DFT results

Calculations on GdAgAu in #107 with DFT-r2SCAN yield a net magnetic moment μ of 0.00 μB per atom.

Calculations on LaRh3 in #166 with DFT-PBE yield a net magnetic moment μ of 0.00 μB per atom.

With DFT-r2SCAN, we obtain for Ca2Ag in #62 a net magnetic moment μ of 0.00 μB per atom.

With DFT-r2SCAN, we obtain for NaMnSeS in #59 a net magnetic moment μ of 0.00 μB per atom.

Calculations on SbAs3Te2S4 in P21 with r2SCAN+D4 yield a net magnetic moment μ of 0.00 μB per atom.

With r2SCAN+rVV10, we obtain for GdPtSb in F-43m a net magnetic moment μ of 0.00 μB per atom.

With DFT-r2SCAN, we obtain for KOsO2(OH)2 in P21 a net magnetic moment μ of 0.00 μB per atom.

Calculations on AgThNSe in #129 with HSEsol yield a net magnetic moment μ of 0.00 μB per atom.

With DFT-PBE, we obtain for LiCo2Ge in #225 a net magnetic moment μ of 0.00 μB per atom.

Calculations on CuZn2AlSe4 in I-4 with DFT-r2SCAN yield a net magnetic moment μ of 0.00 μB per atom.

Calculations on GaIBr2 in #12 with r2SCAN+D4 yield a net magnetic moment μ of 0.00 μB per atom.

Calculations on Lu2Mo3O12 in Fmm2 with r2SCAN+D4 yield a net magnetic moment μ of 0.00 μB per atom.

Calculations on VIrSb in #216 with DFT-r2SCAN yield a net magnetic moment μ of 0.00 μB per atom.

Calculations on VTcB2 in #38 with DFT-r2SCAN yield a net magnetic moment μ of 0.00 μB per atom.

Calculations on YCo2B2 in #70 with DFT-PBE yield a net magnetic moment μ of 0.00 μB per atom.

Calculations on K3Cu4Fe2S6 in #12 with DFT-r2SCAN yield a net magnetic moment μ of 0.00 μB per atom.